DFT results

Task: estimate the HSE06 hybrid DFT result for orthorhombic ZrSnO4 (Pmmm, No. 47).
Answer: net magnetization 0.00 μB per atom

Q: What does r2SCAN meta-GGA give for monoclinic In2Ga3O7 (P2_1/m, No. 11)?
A: The mean atomic volume is 11.9 Å³ per atom.

Q: What does r²SCAN+U give for LaMnGeO5 (Pbam)?
A: The mean atomic volume is 12.2 Å³ per atom.

Q: What does r2SCAN meta-GGA give for rhombohedral Y3C2 (R-3m, No. 166)?
A: The formation enthalpy is -0.42 eV atom⁻¹.

Q: What does r²SCAN+DMFT at 600 K give for Cr2O3 (R-3c) (double counting: following, kelvin: 600)?
A: The spectral weight on magnetic ions normalised to the total at the poorer edge of the DMFT energy gap, assigned 0 if there is no gap or a broad band sets it is 80 %.

Q: What does r2SCAN meta-GGA give for cubic Sr2Ir (Fm-3m, No. 225)?
A: The shear modulus μ is 17 GPa and the Young's modulus E is 45 GPa.

Q: What does phonons at Γ and the response to a field (r²SCAN+rVV10) give for trigonal Bi2Te3 (P-3m1, No. 164) (temperature: 600, bands: hse06, carriers: holes, doping: 19)?
A: The static dielectric constant used in AMSET is 54.8 and the effective polar optical phonon energy is 16 meV.

Q: What does r2SCAN meta-GGA give for the (10-11) surface of ZrCuPS (P3m1)?
A: The specific surface energy is 0.70 J/m².

Q: What does r2SCAN meta-GGA give for Fe5Pd7Se8 (Pm)?
A: The mean atomic volume is 16.6 Å³ per atom.

Task: estimate the r²SCAN with the gap of HSE06, with independent particles result for cubic Ba2InNbO6 (Fm-3m, No. 225).
Answer: extinction coefficient κ of the film at a wavelength of 193 nm 1.05 and refractive index n of the film at 193 nm 2.75

Q: What does r2SCAN meta-GGA give for tetragonal NbMo2Al (P4_122, No. 91)?
A: The mean atomic volume is 15.8 Å³ per atom.

Q: What does r²SCAN with the coupling to phonons give for ScW2C3 (P63/mcm)?
A: The electronic specific heat coefficient γ calculated with r2SCAN is 1.42 mJ/(mol K²).